Computed values

Task: estimate the PBEsol ΔSCF on r2SCAN+rVV10 geometries result for a surface Hf atom (bonded to 4 F and 4 O; 2.2 Å below the adsorbate-free surface's top heavy atom; one of 2 alike) beside intact adsorbed pyridine on fluorinated monoclinic HfO2(-111), with 18.3 F per nm² (coverage 0.76 per nm²) (remark: its lab check passed, but had no case like this; the surface is metastable, as it has a lower form; a bond of the surface opens; less sure for a transition metal in a compound).
Answer: core-level Hf 4f7/2 binding-energy shift (relative to the substrate's own line) 0.87 eV